First-principles data

Calculations on SnSi2Ge3C2 (space group Pmm2) with HSE (remark: doubtful: it includes the strain energy of another functional's geometry) yield a mixing energy relative to SnSi5C2 and SnGe5C2 in the Pmm2 structure of 9.790 meV per atom.